Computed values

crystal  space group  case  method  remark  result
ScMg₂Ge  P4/mmm  neutral antisite magnesium on the germanium sublattice, 32-atom supercell  DFT (LDA)  -  density of states within about 0.4 eV of the Fermi level 0.401 states/eV per atom
MgZr3Co2  P4/mmm  (110) surface, 8.6 Å film  DFT-PBEsol  -  density of states within about 0.2 eV of the Fermi level 1.065 states/eV per atom; largest spin moment on one atom 0.000 μB; spin polarisation near the Fermi level 0.08 %
(112̄0) BiCuSr surface  R3m  6.9 Å thin film  DFT-PBEsol  -  electron affinity 3.22 eV
Al₃GaIn₃P₇  Imm2  neutral indium vacancy (site 3 of 3), 28-atom supercell  DFT (LDA)  -  theoretical widest gap near the Fermi level 0.872 eV; theoretical gap between filled and empty levels 0.000 eV
NaO  P63/mmc  -  TPSSh  -  theoretical widest gap near the Fermi level 3.236 eV; theoretical gap between filled and empty levels 3.236 eV
(100) Sn₄Ni surface  P4/nbm  6.3 Å thin film  DFT-HSE06  doubtful: it includes the strain energy of another functional's geometry  surface energy 0.33 J/m2
Ni3GeSe4  I-42m  (100) surface, 8.1 Å film  DFT-HSE06  -  work function 4.92 eV
(112̄0) HgSbP surface  P3m1  9.6 Å thin film  DFT-r2SCAN  -  electron affinity 3.81 eV
ZnTi₃N  Cmcm  carbon-on-nitrogen substitution, 1 in every 6 substituted  DFT-PBEsol  -  substitution energy 2.23 eV
Hf2W4Mo2Si15As  Amm2  -  DFT-HSE06  -  density of states within about 0.4 eV of the Fermi level 0.220 states/eV per atom
(101̄1) Pt₆Fe₇ surface  R3̄m  12.2 Å thin film  BEEF-vdW  -  theoretical band gap 0.00 eV
(100) IrCoLaGe₂ surface  I4̄m2  4.1 Å thin film  GAM  -  work function 3.76 eV